Calculated properties

crystal & space group & case & measured & functional & remark & result \\
\hline
Hf2ZrTi2S10 & C2/m & sheet, 1 layer & - & rev-vdW-DF2 & doubtful & electron effective mass m* 0.51 m_e \\
Ti3Fe5RuGe3 & Imm2 & - & - & PET-OMat-S+D3(BJ) (machine-learned potential) & - & mean atomic volume 12.0 Å³/atom \\
monoclinic lead tetragermanate & C2, No. 5 & neutral vacant oxygen site (site 5 of 5), periodic cell with 28 atoms & - & revM11 & - & calculated maximum gap around the Fermi energy 8.525 eV; calculated energy of the lowest unoccupied state relative to the highest occupied state 8.525 eV \\
PtCu3Zn4 & Pmma & neutral C interstitial, 32-atom cell, from the pure elements & - & PBEsol & - & energy of formation 2.97 eV \\
trigonal BaLaZn₂Si₂ & P-3m1, No. 164 & - & - & PBEsol & - & DOS within ~0.2 eV of E_F 0.627 states/eV per atom; modulus of rigidity (Hill average) 44.76 GPa; E_VRH 108.9 GPa; C11 141.6 GPa; C12 30.91 GPa; C13 34.47 GPa \\
orthorhombic copper metagermanate & - & - & - & N12 & not the ground state & largest on-site spin moment 0.590 Bohr magnetons \\
hexagonal PdSn(10-10) surface & P6₃/mmc, No. 194 & 7.1 Å thick film & bulk PdSn (B31, Pnma): band gap = 0 eV (a metal, no gap) & HSE06 & - & calculated band-gap energy 0.00 eV \\
PdAuAgCu & P4mm & Zn substituting for Au, 1 in 8 & - & rMS-RPBEl & doubtful: it includes the strain energy of another functional's geometry & energy of substitution -0.30 eV \\